Computed values

r2SCAN predicts that Hf3Rh5 on 6H-SiC(000-1) has a specific interfacial energy of 1.63 J/m². r2SCAN gives the NiP₃/InAlAs₂(110) interface a specific interfacial energy of 1.09 J/m². r2SCAN predicts that the Re₃B/ZnO(0001) interface has a specific interfacial energy of 2.62 J/m². r2SCAN gives the YIn₃/BeTe(001) interface a specific interfacial energy of -0.02 J/m². r2SCAN gives Ta5Si3 on Si(001), with segregated O a specific interfacial energy of 0.79 J/m². r2SCAN gives the Hf₂Si/Si(100) interface, with Zr segregated at the interface a specific interfacial energy of 0.79 J/m². r2SCAN predicts that the Ta₂AlC/CdTe(110) interface has a specific interfacial energy of 0.73 J/m². r2SCAN gives the ErGa₃/3C-SiC(110) interface a specific interfacial energy of 1.89 J/m².